DFT results

Task: estimate the DFT (PBEsol) result for a neutral O vacancy (next to 1 Mo) in TiV2MoO10 (space group P4) (28-atom cell) (remark: doubtful: the moment doesn't fit the electron count, so bands are partly filled on this k-mesh).
Answer: net spin magnetic moment per cell 1.679 Bohr magnetons and largest single-site spin moment (m_max) 0.487 Bohr magnetons

Q: What does r²SCAN+rVV10 give for a neutral vacant Br site in SnClBr (space group Pnma) (24-atom supercell)?
A: The net spin magnetic moment per cell is 1 Bohr magnetons and the largest single-site spin moment (m_max) is 0.140 Bohr magnetons.

Task: estimate the optB88-vdW result for F substituting for O (site 2 of 3) in HfTi3O8 (space group Immm) (1 in 32).
Answer: net spin magnetic moment per cell 0.930 Bohr magnetons and largest single-site spin moment (m_max) 0.126 Bohr magnetons

Task: estimate the optB88-vdW result for S replacing Cl (2-fold site) in TaOCl₂Br (space group C2/m) (substituted fraction x = 1/12).
Answer: net spin magnetic moment per cell 1.002 Bohr magnetons and largest single-site spin moment (m_max) 0.513 Bohr magnetons

Q: What does r²SCAN+D3(BJ) give for H replacing O (4-fold site) in hafnium(IV) oxide (HfO₂) (space group Pca2₁) (substituted fraction x = 1/16)?
A: The net spin magnetic moment per cell is 1 Bohr magnetons and the largest single-site spin moment (m_max) is 0.090 Bohr magnetons.

Q: What does DFT (PBEsol) give for In replacing Si (site 1 of 3) in ordered Sn₀.₁₂₅Si₀.₈₇₅C (space group Fmm2) (substituted fraction x = 1/14) (remark: doubtful)?
A: The net spin magnetic moment per cell is 0.158 Bohr magnetons and the largest single-site spin moment (m_max) is 0.015 Bohr magnetons.

Q: What does r²SCAN+rVV10 give for Cu substituting for Cd in Mg2Cd2Se3Te (space group C2) (8.33% Cu)?
A: The net spin magnetic moment per cell is 1 Bohr magnetons and the largest single-site spin moment (m_max) is 0.346 Bohr magnetons.

Task: estimate the AK13 result for a neutral vacant Mg site (next to 3 S and 1 Se) in ordered Mg₀.₅Cd₀.₅S₀.₇₅Se₀.₂₅ (space group R3m) (32-atom supercell) (remark: doubtful: the moment doesn't fit the electron count, so bands are partly filled on this k-mesh).
Answer: net spin magnetic moment per cell 1.566 Bohr magnetons and largest single-site spin moment (m_max) 0.298 Bohr magnetons

Q: What does DFT (PBEsol) give for a neutral vacant Hg site in ordered Cd₀.₅Hg₀.₂₅Zn₀.₂₅S (space group I-4) (32-atom supercell) (remark: doubtful)?
A: The net spin magnetic moment per cell is 0.324 Bohr magnetons and the largest single-site spin moment (m_max) is 0.030 Bohr magnetons.

Task: estimate the rev-vdW-DF2 result for Sb substituting for Sn in antiperovskite Ca3SnO (space group Pm-3m) (1 in 8) (remark: doubtful).
Answer: net spin magnetic moment per cell 0.001 Bohr magnetons and largest single-site spin moment (m_max) 0.000 Bohr magnetons

Task: estimate the DFT (PBEsol) result for Mn replacing Mg in zinc-blende magnesium selenide (space group F-43m) (substituted fraction x = 1/27).
Answer: net spin magnetic moment per cell 5 Bohr magnetons and largest single-site spin moment (m_max) 4.258 Bohr magnetons

Q: What does WC give for Sr substituting for Ti in TiS2 (space group I41/amd) (1 in 8) (remark: doubtful)?
A: The net spin magnetic moment per cell is 0.000 Bohr magnetons.

Q: What does DFT (LDA) give for Si replacing P in In₃P₂O₈ (space group I-43d) (substituted fraction x = 1/8) (remark: doubtful)?
A: The net spin magnetic moment per cell is 0.376 Bohr magnetons and the largest single-site spin moment (m_max) is 0.013 Bohr magnetons.

Q: What does DFT (PBEsol) give for Li replacing Si (site 2 of 3) in HP2-silicon(IV) sulfide (substituted fraction x = 1/12)?
A: The net spin magnetic moment per cell is 1 Bohr magnetons and the largest single-site spin moment (m_max) is 0.277 Bohr magnetons.

Q: What does PBEsol+SOC give for Cl replacing S (next to 2 Cu and 2 Fe) in CuFe₂S₃ (space group Pnma) (substituted fraction x = 1/12)?
A: The net spin magnetic moment per cell is 0.420 Bohr magnetons, the largest single-site spin moment (m_max) is 0.146 Bohr magnetons and the maximum absolute site-resolved orbital moment m_orb is 0.002 Bohr magnetons.

Task: estimate the r²SCAN+rVV10 result for Co replacing Ag in AgCu₂PS₄ (space group Pmn2₁) (substituted fraction x = 1/4).
Answer: net spin magnetic moment per cell 2 Bohr magnetons and largest single-site spin moment (m_max) 1.798 Bohr magnetons

Task: estimate the DFT (r2SCAN) result for a neutral vacant Ga site (site 2 of 2) in ordered Al₀.₅Ga₀.₅N (space group P3m1) (32-atom supercell) (remark: doubtful: the moment doesn't fit the electron count, so bands are partly filled on this k-mesh).
Answer: net spin magnetic moment per cell 2.334 Bohr magnetons and largest single-site spin moment (m_max) 0.550 Bohr magnetons

Task: estimate the DFT (r2SCAN) result for Al substituting for Sn (site 2 of 2) in SnTaO3 (space group C2) (1 in 6) (remark: doubtful: the moment doesn't fit the electron count, so bands are partly filled on this k-mesh).
Answer: net spin magnetic moment per cell 0.556 Bohr magnetons and largest single-site spin moment (m_max) 0.025 Bohr magnetons

Task: estimate the r²SCAN+D3(BJ)-ATM result for Cd replacing Sn in columbite-type tin(IV) oxide (substituted fraction x = 1/8).
Answer: net spin magnetic moment per cell 2 Bohr magnetons and largest single-site spin moment (m_max) 0.291 Bohr magnetons

Task: estimate the DFT (PBEsol) result for Co replacing Cd in chalcopyrite cadmium tin diphosphide (space group I-42d) (substituted fraction x = 1/8) (remark: doubtful).
Answer: net spin magnetic moment per cell 0.185 Bohr magnetons and largest single-site spin moment (m_max) 0.112 Bohr magnetons

Q: What does DFT (r2SCAN) give for Se replacing In in wolframite-type indium orthovanadate (substituted fraction x = 1/8)?
A: The net spin magnetic moment per cell is 1 Bohr magnetons and the largest single-site spin moment (m_max) is 0.745 Bohr magnetons.

Task: estimate the DFT (PBEsol) result for a neutral vacant Mg site (site 1 of 3) in Mg₃Ga₂O₆ (space group R3m) (33-atom supercell).
Answer: net spin magnetic moment per cell 2 Bohr magnetons and largest single-site spin moment (m_max) 0.467 Bohr magnetons

Task: estimate the DFT (LDA) result for a neutral Se-on-Ag antisite defect (next to 3 Ag, 3 Se and 1 Te) in SrAg₂SeTe (space group P3m1) (30-atom supercell) (remark: doubtful).
Answer: net spin magnetic moment per cell 0.001 Bohr magnetons and largest single-site spin moment (m_max) 0.000 Bohr magnetons

Q: What does DFT (PBEsol) give for Zn replacing Co in NbCo₄Cu (space group F-43m) (substituted fraction x = 1/16) (remark: doubtful)?
A: The net spin magnetic moment per cell is 8.386 Bohr magnetons.

Q: What does MS-B86bl give for the neutral N self-interstitial in Mg₃HfTi₂N₆ (space group C2/m) (48-atom supercell)?
A: The net spin magnetic moment per cell is 1 Bohr magnetons and the largest single-site spin moment (m_max) is 0.318 Bohr magnetons.

Task: estimate the DFT (PBEsol) result for Sb substituting for Se in Y2CdSe4 (space group I41/amd) (1 in 16) (remark: doubtful).
Answer: net spin magnetic moment per cell 0.217 Bohr magnetons and largest single-site spin moment (m_max) 0.067 Bohr magnetons

Q: What does DFT (PBEsol) give for Pd replacing Ag in Ca₂AgO₆I (space group R3) (substituted fraction x = 1/4)?
A: The net spin magnetic moment per cell is 0.999 Bohr magnetons and the largest single-site spin moment (m_max) is 0.705 Bohr magnetons.

Task: estimate the DFT (LDA) result for Pb replacing In in a sheet of InSbSe₃ (dopant: Pb, 25%) (remark: doubtful: the moment doesn't fit the electron count, so bands are partly filled on this k-mesh).
Answer: net spin magnetic moment per cell 0.735 Bohr magnetons and largest single-site spin moment (m_max) 0.112 Bohr magnetons

Q: What does DFT (r2SCAN) give for a neutral vacant Zn site (site 4 of 6) in ordered ZnS₀.₁₂₅Se₀.₈₇₅ (space group P1) (32-atom supercell) (remark: doubtful: the moment doesn't fit the electron count, so bands are partly filled on this k-mesh)?
A: The net spin magnetic moment per cell is 0.680 Bohr magnetons and the largest single-site spin moment (m_max) is 0.166 Bohr magnetons.

Q: What does DFT (r2SCAN) give for a neutral Fe-on-Rh antisite defect in Ca₃RhFeO₆ (space group R-3c) (44-atom supercell)?
A: The net spin magnetic moment per cell is 25 Bohr magnetons and the largest single-site spin moment (m_max) is 3.972 Bohr magnetons.

Q: What does DFT (r2SCAN) give for O replacing F (site 3 of 4) in NaVF₄ (space group P2₁/c) (substituted fraction x = 1/32)?
A: The net spin magnetic moment per cell is 15 Bohr magnetons and the largest single-site spin moment (m_max) is 1.620 Bohr magnetons.

Task: estimate the r²SCAN+rVV10 result for a neutral Br vacancy in Cs2PoBr6 (space group Fm-3m) (36-atom cell).
Answer: net spin magnetic moment per cell 1 Bohr magnetons and largest single-site spin moment (m_max) 0.357 Bohr magnetons